Simulation summary

## CaAlSnH (P3m1)
DFT (r2SCAN) results
calculated smallest direct gap: 1.486 eV

## CsSeO4 (P-1)
hybrid DFT (HSE06) results
calculated smallest direct gap: 5.854 eV
shear modulus (Hill average): 5.61 GPa
Young's modulus (Hill average): 14.47 GPa
Poisson's ratio (Hill average): 0.289
longitudinal speed of sound in a polycrystal: 2.324 km/s
transverse speed of sound in a polycrystal: 1.265 km/s

## SrAg2SiS4 (I222), at the lattice parameters of BaAg2SiS4
MVS results
calculated smallest direct gap: 1.849 eV

## SbF3 (Ama2), 1 GPa
GW (G₀W₀@PBEsol) results
calculated smallest direct gap: 7.263 eV